LAK on r²SCAN geometries gives an O atom (bonded to 1 Ga and 3 Zn at 1.85 to 2.09 Å) in a-InGaZnO₄ model prepared by cooling at 3 K/ps (defect-free quenched configuration #4) (remark: such values missed their lab check; a learned potential made the glass) a NQCC C_Q for ¹⁷O of -3.01 MHz.